Calculated properties

According to HSE06+BSE, CsYSnCl6 (space group P312) has a binding energy of the lowest direct exciton of 1.245 eV, an energy of the lowest bright exciton of 3.625 eV and a refractive index at 589 nm with excitons of 1.974.